Calculated properties

MnGa4 [Im-3m], (110) surface plane
functional: RPBE
remark: on (110), next to Ga and Mn
final-state energy EFS for N2 dissociation (adjacent fragments, RPBE): 1.40 eV

tetragonal Mn3Ge [I4/mmm], (112) surface
functional: RPBE
remark: on (112), next to Ge and Mn
final-state energy EFS for N2 dissociation (adjacent fragments, RPBE): -0.34 eV